fluorinated monoclinic HfO2(001), with 7.6 bridging F per nm², recoil ejection of HfF from the surface, kick along the outward normal to the group HfF as a whole with ligands that it shared with its neighbours, which has 4 Hf-O, 1 Hf-F and 1 F-Hf bonds to the surface and whose Hf lies 1.13 Å below the highest atom, 1.06 nm² cell at 0 K, one trajectory after a recoil of 14.26 eV by r2SCAN molecular dynamics (remark: may be off, as the trajectory didn't conserve energy well) => kinetic energy of HfF along the surface normal at t = 184.87 fs 1.05 eV, kinetic energy of HfF along the surface normal at t = 247.78 fs 0.56 eV